DFT results

Compound  Space group  Case  Functional  Remark  Result
cubic ruthenium monosilicide (RuSi)  Pm-3m, no. 221  under a constant hydrostatic pressure of 8 GPa, in tension along [100], other stresses relaxed, stress and strain counted from the hydrostatic state  r2SCAN  past the first instability in r2SCAN  transverse strain ε⊥ orthogonal to [010] and the load under an applied tensile strain of 10% -2.5 %; transverse strain ε⊥ orthogonal to [010] and the load under an applied tensile strain of 10.9% -2.8 %; transverse strain ε⊥ orthogonal to [010] and the load under an applied tensile strain of 12.5% -3.4 %; transverse strain ε⊥ orthogonal to [010] and the load under an applied tensile strain of 15% -4.4 %
lanthanum diffusing through bulk rhodium  -  -  PBEsol  the same calculation in r2SCAN missed its lab check  migration energy of the La–vacancy pair on Rh sites 2.16 eV
clean Sc2O3(111) slab with the bixbyite structure  -  ligand transfer O* + SO2Cl2 → O-SO2Cl* + Cl*, which hands Cl to a top Sc atom (originally bonded to 5 O), 1.67 nm² cell  transition-state theory on RPBE//r²SCAN+rVV10  not checked against measurements; the ligand ends on another atom  log10 of the rate of passing over the activation barrier in s⁻¹ per available site, gas reactant at 1 Torr, 150 °C -12.9; log10 of the rate of passing over the activation barrier in s⁻¹ per available site, gas reactant at 1 Torr, 250 °C -10.4; log10 of the rate of passing over the activation barrier in s⁻¹ per available site, gas reactant at 1 Torr, 350 °C -8.7
tetragonal tantalum trialuminide (Al3Ta)  I4/mmm, no. 139  complex formed by interstitial oxygen and the aluminum vacancy, vacancy on the 2b Al site, D022 structure  r2SCAN  probably only metastable against splitting into two defects  point-defect relaxation volume from a 256-site supercell calculation 6.2 Å^3; distance from the point-defect atom to the closest aluminum atom 1.77 Å; O defect to vacant-site-center distance 2.14 Å; Bader net charge of the oxygen atom forming the defect -1.71 e
reaction Hf(N(CH3)2)4(NH2)* → Hf(N(CH3)2)3(NH2)* + N(CH3)2* on Hf/N-terminated HfN(100)  -  -  rev-vdW-DF2  this method missed its lab check  activation energy from the adsorbed reactant 0.67 eV
rutile (titanium dioxide)  -  nickel-on-titanium substitution, charge -2, spin 1, about D2h symmetry, nucleus: O with 2 Ti at 1.87 Å and 1 Ni at 2.04 Å, 2.04 Å from the atom with the most spin, mean of 2 alike  PBEsol on HSE06 geometries  -  ¹⁷O isotropic hyperfine coupling constant -23.3 MHz; ¹⁷O dipolar hyperfine coupling T (A∥ = a_iso + 2T) -3.19 MHz; ¹⁷O nuclear quadrupole coupling e²Qq/h -2.46 MHz; Voronoi spin population of the atom 0.039 electrons
In2O3 (monolayer, structure type α-In2Se3)  -  in a form with sixfold metals and the middle anion centred (AbCaB), on its own relaxed lattice  PBEsol  not checked against measurements  total energy referenced to the polar state -322.66 meV per 5-atom cell
dissociation of adsorbed SiHCl3 into SiHCl2* and Cl* on Si-terminated CoSi2(111) bearing 3.6 CO per nm²  -  1.12 nm² cell  RPBE//rev-vdW-DF2  not checked against measurements  energy change of the surface reaction, each species adsorbed on its own -0.11 eV